Simulation summary

We ran r2SCAN on GePbC [I-4m2] and found that its density is 8.105 g/cm³, its mean distance to the nearest neighbour is 2.297 Å, its lattice constant a is 3.309 Å, its lattice constant c is 21.84 Å and its mean distance from the Pb site to its 2 nearest neighbours is 2.314 Å.
When Cu2TlAlSe4 [Aem2] is calculated with r2SCAN, the density is 5.899 g/cm³, the mean distance to the nearest neighbour is 2.420 Å, the lattice constant a is 8.098 Å, the lattice constant b is 8.085 Å and the lattice constant c is 11.60 Å.
We ran r2SCAN on BAlPSb [I212121] and found that its density is 4.115 g/cm³, its mean distance to the nearest neighbour is 2.209 Å, its lattice constant a is 5.378 Å, its lattice constant b is 5.438 Å and its lattice constant c is 21.03 Å.
We ran r2SCAN on CoReAs2 [P63/mmc] and found that its density is 11.15 g/cm³, its mean distance to the nearest neighbour is 2.413 Å, its lattice constant a is 3.488 Å, its lattice constant c is 11.16 Å and its mean distance from the Re site to its 8 nearest neighbours is 2.597 Å.
We ran r2SCAN on V3NiCo4Si4 [Pm] (remark: doubtful) and found that its density is 6.568 g/cm³, its mean distance to the nearest neighbour is 2.316 Å, its lattice constant a is 5.800 Å, its lattice constant b is 3.613 Å, its lattice constant c is 6.753 Å and its β of the conventional cell is 90.90 °.
We ran PBEsol on GaSb (gallium antimonide) and found that its density is 5.569 g/cm³, its mean distance to the nearest neighbour is 2.647 Å, its lattice constant a is 6.113 Å and its shortest distance from Ga to another atom is 2.647 Å. When GaSb (F-43m) is measured, the density is 5.6 g/cm³ (solid at its melting point) and a = 6.09 Å (single crystal, 300 K).
When In2S2Te [Immm] is calculated with r2SCAN, the density is 5.107 g/cm³, the mean distance to the nearest neighbour is 2.661 Å, the lattice constant a is 3.916 Å, the lattice constant b is 5.405 Å, the lattice constant c is 12.94 Å and the mean distance from the In site to its 6 nearest neighbours is 2.757 Å.
We ran r2SCAN on SnNi3S4 [P-43m] and found that its density is 5.067 g/cm³, its mean distance to the nearest neighbour is 2.346 Å, its lattice constant a is 5.176 Å and its mean distance from the Sn site to its 4 nearest neighbours is 2.471 Å.
We ran r2SCAN on K2UO4 [I4/mmm] and found that its density is 5.078 g/cm³, its mean distance to the nearest neighbour is 2.212 Å, its lattice constant a is 4.340 Å, its lattice constant c is 13.20 Å and its mean distance from the K site to its first shell of neighbours is 2.681 Å. Experimentally, it has a = 4.34, c = 13.1 Å (K2NiF4 type).
When NbVBr6 [P-31m] is calculated with r2SCAN+D3(BJ), the density is 4.513 g/cm³, the mean distance to the nearest neighbour is 2.579 Å, the lattice constant a is 6.599 Å, the lattice constant c is 6.081 Å and the mean distance from the Br site to its 2 nearest neighbours is 2.588 Å.
We ran r2SCAN on PbGeP2 [I-42d] and found that its density is 5.933 g/cm³, its mean distance to the nearest neighbour is 2.481 Å, its lattice constant a is 6.773 Å, its lattice constant c is 8.341 Å and its mean distance from the Pb site to its 4 nearest neighbours is 2.955 Å.
We ran HSE06 on La2PbZrO6 [R3] and found that its density is 6.826 g/cm³, its mean distance to the nearest neighbour is 2.198 Å, its lattice constant a is 6.020 Å, its lattice constant c is 15.63 Å and its mean distance from the Zr site to its 6 nearest neighbours is 2.122 Å.
We ran r2SCAN on CaLaAu2Pb2 [P-3m1] and found that its density is 10.41 g/cm³, its mean distance to the nearest neighbour is 2.985 Å, its lattice constant a is 4.851 Å, its lattice constant c is 7.725 Å and its mean distance from the Au site to its 3 nearest neighbours is 2.816 Å.
When TaAu3 [Pmmn] is calculated with r2SCAN, the density is 18.58 g/cm³, the mean distance to the nearest neighbour is 2.787 Å, the lattice constant a is 4.715 Å, the lattice constant b is 6.096 Å, the lattice constant c is 4.800 Å and the mean distance from the Ta site to its 12 nearest neighbours is 2.896 Å.
When Ti3Cu4SiGe [P-62m] is calculated with r2SCAN, the density is 6.676 g/cm³, the mean distance to the nearest neighbour is 2.429 Å, the lattice constant a is 6.116 Å and the lattice constant c is 7.654 Å.
When MoNi3Ge2Si2 [Amm2] is calculated with r2SCAN, the density is 7.579 g/cm³, the mean distance to the nearest neighbour is 2.368 Å, the lattice constant a is 3.379 Å, the lattice constant b is 6.254 Å, the lattice constant c is 9.819 Å and the mean distance from the Mo site to its 6 nearest neighbours is 2.529 Å.
When La2CoNiC [P4/mmm] is calculated with r2SCAN, the density is 6.833 g/cm³, the mean distance to the nearest neighbour is 2.404 Å, the lattice constant a is 5.265 Å, the lattice constant c is 3.572 Å and the mean distance from the Ni site to its 22 nearest neighbours is 3.660 Å.
When V3HgN2 [P63/mmc] is calculated with r2SCAN, the density is 9.218 g/cm³, the mean distance to the nearest neighbour is 2.156 Å, the lattice constant a is 2.924 Å, the lattice constant c is 18.57 Å and the mean distance from the Hg site to its 12 nearest neighbours is 2.923 Å.
When Y2S2Te [I4/mmm] is calculated with r2SCAN, the density is 4.485 g/cm³, the mean distance to the nearest neighbour is 2.870 Å, the lattice constant a is 4.475 Å, the lattice constant c is 13.66 Å and the mean distance from the Y site to its 4 nearest neighbours is 2.653 Å.
We ran PBEsol on VTe2 (vanadium ditelluride) [Pnnm] (remark: not the ground state) and found that its density is 7.431 g/cm³, its mean distance to the nearest neighbour is 2.635 Å, its lattice constant a is 5.907 Å, its lattice constant b is 6.726 Å, its lattice constant c is 3.444 Å and its mean distance from the V site to its 6 nearest neighbours is 2.643 Å.
When Zr4Co2NiZn [R-3m] is calculated with r2SCAN, the density is 7.609 g/cm³, the mean distance to the nearest neighbour is 2.724 Å, the lattice constant a is 4.514 Å, the lattice constant c is 22.52 Å and the mean distance from the Zr site to its 14 nearest neighbours is 2.968 Å.
We ran r2SCAN on Ta4Ni [I4/m] and found that its density is 15.59 g/cm³, its mean distance to the nearest neighbour is 2.750 Å, its lattice constant a is 7.097 Å, its lattice constant c is 3.309 Å and its mean distance from the Ni site to its 8 nearest neighbours is 2.750 Å.
We ran r2SCAN on Ag2CdSnSe3Te [Ama2] and found that its density is 5.696 g/cm³, its mean distance to the nearest neighbour is 2.613 Å, its lattice constant a is 8.696 Å, its lattice constant b is 8.659 Å and its lattice constant c is 12.57 Å.
We ran PBEsol on Ag2CuSn9 [C2/m] and found that its density is 7.727 g/cm³, its mean distance to the nearest neighbour is 2.784 Å, its lattice constant a is 17.22 Å, its lattice constant b is 7.306 Å, its lattice constant c is 4.605 Å and its β of the conventional cell is 91.54 °.
When Zr2TaMoGe2 [Pmc21] is calculated with r2SCAN, the density is 9.322 g/cm³, the mean distance to the nearest neighbour is 2.669 Å, the lattice constant a is 3.603 Å, the lattice constant b is 8.483 Å, the lattice constant c is 7.046 Å and the mean distance from the Zr site to its first shell of neighbours is 2.931 Å.
We ran HSE06 on YTiTa2O8 [I-4] and found that its density is 7.662 g/cm³, its mean distance to the nearest neighbour is 1.945 Å, its lattice constant a is 5.078 Å, its lattice constant c is 10.54 Å and its mean distance from the Ti site to its 8 nearest neighbours is 2.218 Å.
When Mg2ZnS2Se [Cmc21] is calculated with r2SCAN, the density is 3.139 g/cm³, the mean distance to the nearest neighbour is 2.398 Å, the lattice constant a is 11.98 Å, the lattice constant b is 6.961 Å, the lattice constant c is 6.526 Å and the mean distance from the Mg site to its 4 nearest neighbours is 2.477 Å.
We ran r2SCAN on La4CoPdSn8 [Cm] and found that its density is 7.383 g/cm³, its mean distance to the nearest neighbour is 2.828 Å, its lattice constant a is 9.173 Å, its lattice constant b is 9.111 Å, its lattice constant c is 9.278 Å and its β of the conventional cell is 104.3 °.
We ran r2SCAN on BaYAg4 [F-43m] and found that its density is 7.705 g/cm³, its mean distance to the nearest neighbour is 3.072 Å, its lattice constant a is 8.277 Å and its mean distance from the Ag site to its 6 nearest neighbours is 2.926 Å.
When InSe (indium monoselenide) [P41212] is calculated with HSE06, the density is 4.321 g/cm³, the mean distance to the nearest neighbour is 2.615 Å, the lattice constant a is 7.116 Å, the lattice constant c is 11.77 Å and the mean distance from the Se site to its 3 nearest neighbours is 2.649 Å. As measured, InSe (phase not stated) has a density of 5.55 g/cm³.
When RuBiO3 [Pm-3m] is calculated with r2SCAN, the density is 9.659 g/cm³, the mean distance to the nearest neighbour is 2.138 Å, the lattice constant a is 3.948 Å and the mean distance from the Ru site to its 6 nearest neighbours is 1.974 Å.
When Pb5Si10C [P3m1] is calculated with r2SCAN, the density is 5.615 g/cm³, the mean distance to the nearest neighbour is 2.409 Å, the lattice constant a is 3.878 Å, the lattice constant c is 30.18 Å and the mean distance from the Pb site to its 4 nearest neighbours is 2.964 Å.